DFT results

r2SCAN gives an O atom (bonded to 2 Ga and 1 Zn; 2.76 Å from the defect) at interstitial H (charge -1; as a hydroxyl; nearest metals Ga at 2.5 Å, Zn at 2.5 Å, Ga at 2.5 Å, Ga at 2.5 Å and Ga at 2.7 Å) in amorphous 1:4:1 indium-gallium-zinc oxide (remark: not checked against measurements; a learned potential made the glass; metals trap two of the electrons, and in HSE06 such forms are almost never as stable as charge +1; includes a lasting rearrangement of the glass; without the cell's charged background, about 0.2 eV higher per unit of positive charge; with the core hole its sign may differ) an initial-state O 1s binding-energy shift (relative to its element's mean in the defect-free film) of -0.25 eV and an initial-state O 1s binding-energy shift (relative to the same atom without the defect) of 0.07 eV.

r2SCAN gives an O atom (bonded to 3 In and 1 Zn; to 2 In and 1 Zn without the defect; 3.65 Å from the defect) at an O vacancy (charge +2; the missing O was bonded to 3 In; nearest metals In at 2.2 Å, In at 2.4 Å, In at 2.7 Å, Zn at 2.9 Å and In at 3.4 Å) in non-crystalline In-Zn oxide of metal composition In:Zn = 5:1 (remark: not checked against measurements; a learned potential made the glass; without the cell's charged background, about 0.2 eV higher per unit of positive charge; with the core hole its sign may differ) an initial-state O 1s binding-energy shift (relative to its element's mean in the defect-free film) of 0.36 eV and an initial-state O 1s binding-energy shift (relative to the same atom without the defect) of 0.07 eV.